Calculated properties

Compound & Symmetry & Method & Theoretical band gap [eV] \\
\hline
tetragonal KBiF4 & #123 & G0W0 with spin-orbit coupling & 5.98 \\
monoclinic Ba3Sn2P4 & #14 & HSE06 & 1.34 \\